Calculated properties

Ga2Ti43O22 in P3m1 / r2SCAN / magnetic moment 0.00 Bohr magnetons per atom
Mo2SnB2 in I-4m2 / r2SCAN / magnetic moment 0.00 Bohr magnetons per atom
Cd3SiO5(01-12) in R3m / r2SCAN / surface energy 0.86 J/m2
skutterudite Sn3Ir2Te3 in R-3 / the study of doping limits (r2SCAN+rVV10, against HSE06's band edges) / lowest Fermi level attainable by p-type doping, referenced to the VBM -0.58 eV / upper limit of the Fermi level under n-type doping, measured down from the CBM 0.22 eV